When SrCaF4 (P4/mmm) is calculated with PET-OMAD-S (machine-learned potential), the excess enthalpy over a mechanical mixture of Fm-3m CaF2 and Fm-3m SrF2 is 13.73 meV/atom.